DFT results

HSE06 hybrid DFT predicts that O_i-O_i in monoclinic hafnium oxide in P2_1/c (charge -1, spin 1/2, about C1 symmetry, nucleus: O with 3 Hf at 2.04 to 2.11 Å, 2.52 Å from the atom with the most spin) (remark: this charge is never the stable one) has an isotropic ¹⁷O hyperfine coupling a of -8.82 MHz, an axial ¹⁷O hyperfine coupling b (A∥ = a + 2b) of -5.17 MHz, a quadrupole coupling eQVzz/h of ¹⁷O of 1.22 MHz, a field-gradient asymmetry η of 0.66, a net spin on the atom (in its Voronoi cell) of 0.028 electrons and a net s spin on the atom (in its PAW sphere) of 0.001 electrons.
PBEsol on HSE06 geometries gives Fe_Zr in monoclinic zirconia (charge 0, spin 2, about C1 symmetry, nucleus: O with 1 Fe at 2.00 Å and 3 Zr at 2.20 to 2.36 Å, 2.0 Å from the atom with the most spin) (remark: the ground state is unsure) an isotropic ¹⁷O hyperfine coupling a of -3.11 MHz, an axial ¹⁷O hyperfine coupling b (A∥ = a + 2b) of 1.39 MHz, a quadrupole coupling eQVzz/h of ¹⁷O of -3.58 MHz and a net spin on the atom (in its Voronoi cell) of 0.033 electrons.
PBEsol on HSE06 geometries predicts that C_O in sapphire (alumina) (charge +3, spin 1/2, about C1 symmetry, nucleus: O with 4 Al at 1.84 to 1.97 Å, 2.61 Å from the atom with the most spin) has an isotropic ¹⁷O hyperfine coupling a of -8.32 MHz, an axial ¹⁷O hyperfine coupling b (A∥ = a + 2b) of -5.67 MHz, a quadrupole coupling eQVzz/h of ¹⁷O of 2.05 MHz and a net spin on the atom (in its Voronoi cell) of 0.034 electrons.
HSE06 hybrid DFT predicts that N on O's site next to P on Si's site in alpha-quartz SiO2 in P3221 (charge -1, spin 1/2, about C1 symmetry, nucleus: O with 1 Si at 1.61 Å and 1 P at 1.65 Å, 1.65 Å from the atom with the most spin) (remark: this charge is never the stable one) has an isotropic ¹⁷O hyperfine coupling a of -47.0 MHz, an axial ¹⁷O hyperfine coupling b (A∥ = a + 2b) of -2.10 MHz, a quadrupole coupling eQVzz/h of ¹⁷O of -7.44 MHz, a field-gradient asymmetry η of 0.34, a net spin on the atom (in its Voronoi cell) of 0.018 electrons and a net s spin on the atom (in its PAW sphere) of 0.005 electrons.
PBEsol on HSE06 geometries predicts that a vacancy of Hf next to a vacancy of O in HfZrO4 in Pc (polar orthorhombic phase, Hf and Zr in alternate (001) planes, charge -3, spin 1/2, on the O site with 2 Hf and 1 Zr at a mean 2.11 Å, about C1 symmetry, nucleus: O with 2 Hf at 2.05 to 2.25 Å and 2 Zr at 2.15 to 2.27 Å, 5.44 Å from the atom with the most spin) has an isotropic ¹⁷O hyperfine coupling a of -11.6 MHz, an axial ¹⁷O hyperfine coupling b (A∥ = a + 2b) of -1.43 MHz, a quadrupole coupling eQVzz/h of ¹⁷O of -1.04 MHz and a net spin on the atom (in its Voronoi cell) of 0.011 electrons.
r²SCAN on HSE06 geometries gives N on O's site next to a vacancy of Zn in wurtzite ZnO in P63mc (charge -2, spin 1/2, about Cs symmetry, nucleus: O with 4 Zn at 1.95 to 1.99 Å, 3.26 Å from the atom with the most spin, mean of 2 alike) (remark: in a test radical the isotropic part was over 25% off the all-electron value) an isotropic ¹⁷O hyperfine coupling a of 2.64 MHz and an axial ¹⁷O hyperfine coupling b (A∥ = a + 2b) of -0.17 MHz.
HSE06 hybrid DFT gives H_i-Al_Si in sinoite (disilicon dinitride oxide) (charge -1, spin 1/2, about C1 symmetry, nucleus: O with 2 Si at 1.61 to 1.63 Å, 2.46 Å from the atom with the most spin) (remark: this charge is never the stable one) an isotropic ¹⁷O hyperfine coupling a of -15.4 MHz, an axial ¹⁷O hyperfine coupling b (A∥ = a + 2b) of -3.51 MHz, a quadrupole coupling eQVzz/h of ¹⁷O of -5.39 MHz, a field-gradient asymmetry η of 0.01, a net spin on the atom (in its Voronoi cell) of 0.020 electrons and a net s spin on the atom (in its PAW sphere) of 0.002 electrons.
DD-PBE0 on HSE06 geometries gives P_O in IGZO in P2/m (Ga and Zn ordered in rows, charge +2, spin 1/2, on the O site with 2 Ga and 2 Zn at a mean 2.03 Å, about C1 symmetry, nucleus: O with 1 Ga at 1.97 Å and 3 In at 2.18 to 2.38 Å, 2.73 Å from the atom with the most spin) (remark: this charge is never the stable one) an isotropic ¹⁷O hyperfine coupling a of -13.9 MHz, an axial ¹⁷O hyperfine coupling b (A∥ = a + 2b) of -8.25 MHz, a quadrupole coupling eQVzz/h of ¹⁷O of -1.79 MHz and a net spin on the atom (in its Voronoi cell) of 0.048 electrons.
PBEsol on HSE06 geometries gives Li on In's site in bixbyite In2O3 in Ia-3 (charge -1, spin 1/2, on the In site with 6 O at a mean 2.19 Å, about C1 symmetry, nucleus: O with 4 In at 2.16 to 2.28 Å, 2.64 Å from the atom with the most spin) (remark: this charge is never the stable one) an isotropic ¹⁷O hyperfine coupling a of -8.05 MHz, an axial ¹⁷O hyperfine coupling b (A∥ = a + 2b) of -21.8 MHz, a quadrupole coupling eQVzz/h of ¹⁷O of -1.48 MHz and a net spin on the atom (in its Voronoi cell) of 0.135 electrons.
r²SCAN on HSE06 geometries gives Al on Si's site next to interstitial O in 4H-SiC in P63mc (4H polytype, charge 0, spin 1/2, on the quasi-cubic site of Si, about Cs symmetry, nucleus: O with 1 C at 1.37 Å, 1 Si at 1.67 Å and 1 Al at 1.86 Å, part of the defect, 1.37 Å from the atom with the most spin) (remark: in a test radical the isotropic part was over 25% off the all-electron value) an isotropic ¹⁷O hyperfine coupling a of -28.6 MHz and an axial ¹⁷O hyperfine coupling b (A∥ = a + 2b) of -14.2 MHz.
HSE06 hybrid DFT gives Si_Hf in hafnium silicate in I4_1/amd (charge +2, spin 1, about C1 symmetry, nucleus: O with 1 Si at 1.67 Å and 1 Hf at 2.15 Å, 2.85 Å from the atom with the most spin) (remark: a lower, rearranged state exists) an isotropic ¹⁷O hyperfine coupling a of -24.5 MHz, an axial ¹⁷O hyperfine coupling b (A∥ = a + 2b) of -57.7 MHz, a quadrupole coupling eQVzz/h of ¹⁷O of -12.5 MHz, a field-gradient asymmetry η of 0.65, a net spin on the atom (in its Voronoi cell) of 0.746 electrons and a net s spin on the atom (in its PAW sphere) of 0.012 electrons.
DD-PBE0 on HSE06 geometries gives V_O-V_Ge in rutile germanium dioxide in P4_2/mnm (charge -1, spin 1/2, about Cs symmetry, nucleus: O with 2 Ge at 1.78 Å, 2.78 Å from the atom with the most spin, mean of 2 alike) an isotropic ¹⁷O hyperfine coupling a of -6.90 MHz, an axial ¹⁷O hyperfine coupling b (A∥ = a + 2b) of -3.31 MHz and a net spin on the atom (in its Voronoi cell) of 0.017 electrons.